Computed values

ditantalum silicide (I4/mcm) by PBEsol + spin-orbit coupling -> maximum phonon energy 56 meV